First-principles data

Task: estimate the r²SCAN result for L12 LaPb3 (Pm-3m).
Answer: DOS within ~0.2 eV of EF 0.581 states/eV per atom

Measurements on Bi2Se3 (R-3m) find a band gap of 0.27 eV (tetradymite, 298 K).
Task: estimate the revPBE+D3(BJ) result for rhombohedral dibismuth triselenide (R-3m).
Answer: computed Eg 0.15 eV

Q: What does GGA-PBEsol give for ordered Pd2Ge0.5Si0.5 (Pmmn)?
A: The DOS within ~0.4 eV of EF is 0.458 states/eV per atom.

In the lab, PbZr0.5Ti0.5O3 (alloy) shows a static permittivity of 1800.
Task: estimate the GGA-PBE result for ordered PbZr0.5Ti0.5O3 (Pmm2).
Answer: total (electronic + ionic) dielectric constant 143.8

Task: estimate the r²SCAN result for CoV2RuO6 (R3) (+2% biaxial strain in the (0001) plane, other dimensions held) (remark: doubtful).
Answer: DOS within ~0.2 eV of EF 0.494 states/eV per atom, spin polarisation of the electronic states near the Fermi level 100 %, largest on-site spin moment 2.567 Bohr magnetons, ΔE vs. the undeformed cell 10.08 meV per atom and avg. in-plane stress (+ = tension) 8.182 GPa

Q: What does GGA-PBEsol give for HfVS4 (P-6m2) (no spin)?
A: The DOS within ~0.4 eV of EF is 0.522 states/eV per atom.

Q: What does LAK give for WVN2 (P63/mmc)?
A: The DOS within ~0.2 eV of EF is 0.251 states/eV per atom.

Q: What does SCAN give for Mn2FeCo (P4/mmm) (uniaxial strain ∥ [001]: -1%) (remark: doubtful: it includes the strain energy of another functional's geometry)?
A: The ΔE vs. the undeformed cell is 1.451 meV per atom.